{"formula": "monoclinic HfO2", "sg": "P2_1/c, monoclinic", "case": "Ba_Hf-v_O complex, charge +1, spin 1/2, on the O site with 3 Hf at a mean 2.08 Å, about C1 symmetry, nucleus: Hf with 7 O at 2.06 to 2.25 Å, 3.39 Å from the atom with the most spin", "xc": "DD-PBE0 on HSE06 geometries", "remark": "this charge is never the stable one", "net spin on the atom (in its Voronoi cell) [electrons]": -0.002}